Calculated properties

BaSi7N10 (space group Pc) by diffusion Monte Carlo on cohesion (with LDA's fixed nodes, against r2SCAN) -> change in cohesive energy on going from DFT to diffusion QMC 0.03 eV atom⁻¹
Mg3TeO6 (magnesium orthotellurate) (space group R-3) by diffusion Monte Carlo on cohesion (with LDA's fixed nodes, against r2SCAN) -> change in cohesive energy on going from DFT to diffusion QMC -0.18 eV atom⁻¹
CdAl4As4S (space group R3m) by diffusion Monte Carlo on cohesion (with LDA's fixed nodes, against r2SCAN+rVV10) -> change in cohesive energy on going from DFT to diffusion QMC -0.12 eV atom⁻¹
MgAl2Se4 (space group I-4) by diffusion Monte Carlo on cohesion (with LDA's fixed nodes, against r2SCAN+rVV10) -> change in cohesive energy on going from DFT to diffusion QMC -0.07 eV atom⁻¹
CsTe4 (space group P2_1/c) by diffusion Monte Carlo on cohesion (with LDA's fixed nodes, against r2SCAN+rVV10) -> change in cohesive energy on going from DFT to diffusion QMC -0.15 eV atom⁻¹
gamma-barium pentafluoroaluminate by diffusion Monte Carlo on cohesion (with LDA's fixed nodes, against r2SCAN+rVV10) -> change in cohesive energy on going from DFT to diffusion QMC -0.04 eV atom⁻¹
MgBeSi2As4 (space group I-4) by diffusion Monte Carlo on cohesion (with LDA's fixed nodes, against r2SCAN) -> change in cohesive energy on going from DFT to diffusion QMC -0.06 eV atom⁻¹
Ba2Mg3H10 (space group C2/m) by diffusion Monte Carlo on cohesion (with LDA's fixed nodes, against r2SCAN+rVV10) -> change in cohesive energy on going from DFT to diffusion QMC -0.10 eV atom⁻¹
Al(SeH)Se (space group Pm) by diffusion Monte Carlo on cohesion (with LDA's fixed nodes, against r2SCAN) -> change in cohesive energy on going from DFT to diffusion QMC 0.02 eV atom⁻¹
Ba6N3Br2F (space group C2/m) by diffusion Monte Carlo on cohesion (with LDA's fixed nodes, against r2SCAN) -> change in cohesive energy on going from DFT to diffusion QMC -0.12 eV atom⁻¹
SrAl2As2O7 (space group R32) by diffusion Monte Carlo on cohesion (with LDA's fixed nodes, against r2SCAN) -> change in cohesive energy on going from DFT to diffusion QMC 0.00 eV atom⁻¹
Ca4ZrN4 (space group P-1) by diffusion Monte Carlo on cohesion (with LDA's fixed nodes, against r2SCAN+rVV10) -> change in cohesive energy on going from DFT to diffusion QMC -0.24 eV atom⁻¹
Ba4P2O (space group Cmce) by diffusion Monte Carlo on cohesion (with LDA's fixed nodes, against r2SCAN) -> change in cohesive energy on going from DFT to diffusion QMC -0.19 eV atom⁻¹
TeSe5 (space group C2) by diffusion Monte Carlo on cohesion (with LDA's fixed nodes, against r2SCAN+rVV10) -> change in cohesive energy on going from DFT to diffusion QMC -0.23 eV atom⁻¹
SrCaB5O9Cl·H2O (space group P1) by diffusion Monte Carlo on cohesion (with LDA's fixed nodes, against r2SCAN) -> change in cohesive energy on going from DFT to diffusion QMC -0.03 eV atom⁻¹
CaMgS2 (space group R-3m) by diffusion Monte Carlo on cohesion (with LDA's fixed nodes, against r2SCAN) -> change in cohesive energy on going from DFT to diffusion QMC -0.11 eV atom⁻¹
CsBaF3 (space group R3c) by diffusion Monte Carlo on cohesion (with LDA's fixed nodes, against r2SCAN+rVV10) -> change in cohesive energy on going from DFT to diffusion QMC -0.13 eV atom⁻¹
CaAs2O6 (space group P-31m) by diffusion Monte Carlo on cohesion (with LDA's fixed nodes, against r2SCAN) -> change in cohesive energy on going from DFT to diffusion QMC 0.04 eV atom⁻¹
Y2OSe2 (space group C2/m) by diffusion Monte Carlo on cohesion (with LDA's fixed nodes, against r2SCAN) -> change in cohesive energy on going from DFT to diffusion QMC 0.17 eV atom⁻¹
anti-Ruddlesden-Popper Sr4P2O (space group I4/mmm) by diffusion Monte Carlo on cohesion (with LDA's fixed nodes, against r2SCAN+rVV10) -> change in cohesive energy on going from DFT to diffusion QMC -0.31 eV atom⁻¹
K2TeI6 (potassium hexaiodotellurate) (space group P2_1/c) by diffusion Monte Carlo on cohesion (with LDA's fixed nodes, against r2SCAN+rVV10) -> change in cohesive energy on going from DFT to diffusion QMC -0.12 eV atom⁻¹
BaAl2Te4 (space group P4/nbm) by diffusion Monte Carlo on cohesion (with LDA's fixed nodes, against r2SCAN) -> change in cohesive energy on going from DFT to diffusion QMC 0.12 eV atom⁻¹
Rb2K2OI2 (space group I4/mmm) by diffusion Monte Carlo on cohesion (with LDA's fixed nodes, against r2SCAN+rVV10) -> change in cohesive energy on going from DFT to diffusion QMC -0.05 eV atom⁻¹
NaAsTe2 (space group C2) by diffusion Monte Carlo on cohesion (with LDA's fixed nodes, against r2SCAN+rVV10) -> change in cohesive energy on going from DFT to diffusion QMC -0.13 eV atom⁻¹
KNaS2O7 (space group P-1) by diffusion Monte Carlo on cohesion (with LDA's fixed nodes, against r2SCAN+rVV10) -> change in cohesive energy on going from DFT to diffusion QMC -0.14 eV atom⁻¹
Ca3Al2P4 (space group C2/c) by diffusion Monte Carlo on cohesion (with LDA's fixed nodes, against r2SCAN) -> change in cohesive energy on going from DFT to diffusion QMC -0.16 eV atom⁻¹
BaSr2O3 (space group P-3m1) by diffusion Monte Carlo on cohesion (with LDA's fixed nodes, against r2SCAN) -> change in cohesive energy on going from DFT to diffusion QMC -0.10 eV atom⁻¹
AlN (space group F-43m) by diffusion Monte Carlo on cohesion (with LDA's fixed nodes, against r2SCAN) -> change in cohesive energy on going from DFT to diffusion QMC -0.02 eV atom⁻¹
Ba3Sr4O7 (space group Immm) by diffusion Monte Carlo on cohesion (with LDA's fixed nodes, against r2SCAN) -> change in cohesive energy on going from DFT to diffusion QMC -0.05 eV atom⁻¹
SeO3 (selenium trioxide) (space group Ama2) by diffusion Monte Carlo on cohesion (with LDA's fixed nodes, against r2SCAN+rVV10) -> change in cohesive energy on going from DFT to diffusion QMC -0.21 eV atom⁻¹
NaCaBr3 (space group R-3) by diffusion Monte Carlo on cohesion (with LDA's fixed nodes, against r2SCAN) -> change in cohesive energy on going from DFT to diffusion QMC 0.05 eV atom⁻¹
CaY2BeO5 (space group Pna2_1) by diffusion Monte Carlo on cohesion (with LDA's fixed nodes, against r2SCAN) -> change in cohesive energy on going from DFT to diffusion QMC -0.06 eV atom⁻¹